DFT results

We ran r2SCAN ΔSCF on an In atom (with a share of the trapped electrons; neighbours O at 2.17, 2.25, 2.30, 2.32 and 2.45 Å; nearest metal Zn at 2.79 Å; 3.53 Å from the defect) at interstitial H (charge -1; as a hydroxyl; nearest metals Zn at 2.4 Å, In at 2.6 Å, In at 2.6 Å, In at 2.7 Å and In at 2.9 Å) in amorphous InZnO_x (In/Zn = 5/1) (remark: not checked against measurements; a learned potential made the glass; metals trap two of the electrons, and in HSE06 such forms are almost never as stable as charge +1; includes a lasting rearrangement of the glass; without the cell's charged background, about 0.2 eV higher per unit of positive charge) and found that its core-level In 3d binding-energy shift (relative to its element's mean in the defect-free film) is -0.18 eV.